Calculated properties

## Zr3SiC2 (P6_3/mmc, no. 194), no spin
DFT (r2SCAN) results
mass density: 5.93 g cm⁻³
cohesive energy Ec: 7.07 eV atom⁻¹
DOS at the Fermi level: 0.282 per eV per atom